DFT results

Ta in Im-3m, #229, randomly distributed Ag_Ta substitutional defects, 3.0 per 100 lattice sites | DFT (PBEsol) | shortest Ag–Ag distance 2.83 Å | shortest Ag–Ta distance 2.84 Å | shortest Ta–Ta distance 2.77 Å
NiSi in Pnma, randomly placed Ag atoms on Ni sites, 6.2 per 100 lattice sites, or 12% of the Ni sites | DFT (PBEsol) | shortest Ag–Ag distance 2.70 Å | shortest Ag–Ni distance 2.61 Å | shortest Ag–Si distance 2.36 Å | shortest Ni–Ni distance 2.52 Å | shortest Ni–Si distance 2.19 Å | shortest Si–Si distance 2.49 Å